| formula | space group | theory | result |
|---|---|---|---|
| BeZnO2 | Cm | DFT (PBE) | mean interatomic distance between beryllium and its 4 nearest neighbouring atoms 1.684 Å; mean interatomic distance between zinc and its 4 nearest neighbouring atoms 1.997 Å |
| Zn4Hg2CdBeSe4Te4 | Fmm2 | DFT (PBEsol) | mean interatomic distance between beryllium and its 4 nearest neighbouring atoms 2.358 Å |